DFT results

Q: What does r²SCAN give for Ir₃Sb₃Te₈ (No. 63)?
A: The ΔE_f is -0.24 eV per atom.

Q: What does r²SCAN give for the Ca-Rh-Pd compound CaRhPd₆ (No. 194)?
A: The ΔE_f is -0.23 eV per atom.

Task: estimate the BEEF-vdW result for the Sr-Ca-Ni compound SrCaNi (No. 63).
Answer: ΔE_f -0.11 eV per atom

Q: What does r2SCAN+rVV10 give for NaAu3TiTe4 (P-43m)?
A: The ΔE_f is -0.42 eV per atom.

Q: What does r²SCAN give for PrAlO3 (P21/c) (no spin)?
A: The ΔE_f is -3.39 eV per atom.

Task: estimate the r²SCAN result for GdVO₄ (gadolinium vanadium oxide) (No. 230).
Answer: ΔE_f -3.11 eV per atom

Task: estimate the GGA-PBEsol result for the Rb-Ti-In-Bi compound Rb₂Ti₃InBi₄ (No. 166).
Answer: ΔE_f -0.30 eV per atom

Q: What does r²SCAN give for TiFeB₆ (titanium iron boride) (No. 31)?
A: The ΔE_f is -0.44 eV per atom.